| formula | symmetry | case | functional | remark | isotropic ¹¹B hyperfine coupling a [MHz] | axial ¹¹B hyperfine coupling b (A∥ = a + 2b) [MHz] |
|---|---|---|---|---|---|---|
| BN | F-43m | O on N's site next to a vacancy of N, charge +1, spin 1/2, about Cs symmetry, nucleus: B with 4 N at 1.54 to 1.57 Å, 3.92 Å from the atom with the most spin, mean of 2 alike | HSE06 | this charge is never the stable one; in a test radical the isotropic part was over 25% off the all-electron value | 6.66 | 1.32 |